rev-vdW-DF2 gives a layer of atomic N on the stepped Rh(211) surface (9.9 N atoms/nm²) (remark: this method missed its lab check on pure metals; metastable, as a structure with two adatoms bonded lies lower) an average adsorption energy per N atom relative to NH3(g) − 3/2 H2(g), negative if exothermic of 0.85 eV.
PBEsol on HSE06 geometries gives the S_C-N_i complex in 4H-carborundum (P6_3mc) (4H polytype, charge 0, spin 1/2, on the hexagonal site of C, about C1 symmetry, nucleus: C with 4 Si at 1.86 to 1.90 Å, 1.86 Å from the atom with the most spin) (remark: this charge is never the stable one; rough, as it's sensitive to the k-mesh) a ¹³C isotropic hyperfine parameter a_iso of 21.7 MHz and a ¹³C anisotropic hyperfine parameter b (A∥ = a + 2b) of 1.72 MHz.
r2SCAN+rVV10 predicts that the etch step *PdF + *F → PdF2(g) (the Pd is an adatom, and takes F from the terrace) on Pd(111) with 3.8 F/nm² on the terrace (1.05 nm² slab cell) (remark: not checked against measurements; r2SCAN+rVV10's magnetism here may be an artefact; the open-shell product is less sure) has a ΔE_r for forming the separated products of 2.57 eV, an E_des of the gaseous product of 3.34 eV and a desorption energy of the gaseous product relative to its most stable adsorbed state found of 3.49 eV.
PBEsol ΔSCF on r2SCAN+rVV10 geometries gives a surface O atom (bonded to 3 Hf, and to Si of the adsorbate; 1.4 Å below the adsorbate-free surface's top heavy atom) beside the adsorbed product of the step O-SiH2(NHtBu)* + H2O → O-SiH2(OH)* + tBuNH2 (earlier: SiH2(NHtBu)2 binds at O-H and loses NHtBu as tBuNH2) on hydroxylated monoclinic HfO2(-111) surface (2.3 terminal OH/nm², 2.3 bridging OH/nm²) (adsorbate coverage of 0.76 per nm²) (remark: its lab check passed, but had no case like this; the product may have lower forms) a binding energy E_b of the oxygen 1s level with respect to the vacuum level of the surface without adsorbates (calibrated to one measured line) of 535.85 eV and an O 1s CLS relative to the substrate component of 0.50 eV.